With band alignment in G0W0 (on r2SCAN's bands), we obtain for the Li2TlCa4InO8 (101) surface (space group Cmmm, orthorhombic) (remark: the crystal distorts in a learned potential) an E_vac − E_VBM at the G0W0 level of 5.37 eV, an E_vac − E_CBM (G_0W_0) of 2.42 eV, a G0W0 hole injection barrier from rutile TiO2 of -2.80 eV, a lowest carrier injection barrier from rutile-phase TiO2 in one-shot GW of -2.80 eV and a G0W0 electron injection barrier from rutile TiO2 at the most stable face of 2.36 eV. With r2SCAN+rVV10, we obtain for the K2SbOF5 (101) surface (space group P4nc, tetragonal) a γ_surf of 0.20 J m⁻². With r2SCAN+rVV10, we obtain for Sr3Sn2Se5 (space group C2/m) an E_form of -1.57 eV atom⁻¹. Calculations on CaPd3Ti4O12 (space group Im-3, cubic) with DFT (r2SCAN) yield an E_form of -2.46 eV atom⁻¹. With hybrid DFT (HSE06), we obtain for K3GaCrN4 (space group Pnna) a computed smallest direct gap of 2.05 eV. Calculations on Y4Sb3O (space group P4/nmm, tetragonal) with DFT-PBEsol yield a bulk modulus of 77 GPa. Calculations on Tl2SnAs2O6 (space group P-3m1, trigonal) with G0W0@r2SCAN (with r2SCAN's spin-orbit coupling added) yield a computed lowest direct energy gap at the G0W0 level including spin–orbit interaction of 4.04 eV and a computed minimum direct gap minus fundamental gap from G0W0 with spin-orbit coupling of 0.03 eV. Calculations on NaZr6C3O6 (space group P-31m, trigonal) with DFT (r2SCAN) yield a bulk modulus of 77 GPa.